DFT results

- monoclinic POF (space group #4), under uniaxial strain of +3.6% in the [001] direction: HSE06+D3 (remark: doubtful: the cell may not be fully relaxed) effective mass of electrons 1.39 m_e
- triclinic C4H8N2O2Se (space group #2), (010) plane strained biaxially by +1%, remaining dimensions unchanged: PBEsol+D3(BJ) (remark: doubtful: the cell may not be fully relaxed) effective mass of electrons 4.13 m_e
- orthorhombic Tl2PdF3Cl (space group #38): r2SCAN effective mass of electrons 1.11 m_e
- triclinic C28H24N2O4S4 (space group #2), at 1 gigapascals: HSEsol effective mass of electrons 1.75 m_e
- wurtzite BP (space group #186): GFN1-xTB (tight binding) effective mass of electrons 0.54 m_e [experimental value: BP (zincblende, F-43m): electron mass = 0.67 m_e (300 K)]
- orthorhombic CuAgC4N6 (space group #38), (001)-plane biaxial strain: -1%: PBEsol effective mass of electrons 0.38 m_e
- anti-K2NiF4-type K4OBr2: r2SCAN effective mass of electrons 0.41 m_e
- C3H12AlN (space group R3m): LDA (remark: doubtful) effective mass of electrons 1.87 m_e
- B2GaAl2N5 (space group I-4m2): PBEsol effective mass of electrons 0.42 m_e
- orthorhombic Cs2AuSb (space group #63): TASK effective mass of electrons 0.67 m_e
- orthorhombic CdZnSnO4 (space group #51): r2SCAN effective mass of electrons 0.20 m_e
- monoclinic Sr3V2O8 (space group #5), (001)-plane biaxial strain: -1.6%: PBEsol (remark: doubtful) effective mass of electrons 2.03 m_e